DFT results

compound	symmetry	case	theory	remark	⁶⁹Ga isotropic hyperfine coupling [MHz]	Ga-69 dipolar hyperfine constant A$_{dip}$ (A∥ = A$_{iso}$ + 2A_dip) [MHz]
IGZO (InGaZnO$_4$)	No. 10	F interstitial defect ($\mathrm{F_{i}}$), Ga and Zn ordered in rows, charge 0, spin 1/2, about Cs symmetry, nucleus: Ga with 5 O at 1.90 to 2.00 Å, 2.0 Å from the atom with the most spin	PBEsol on HSE06 geometries	the isotropic part lacks core polarization	-77.5	-1.08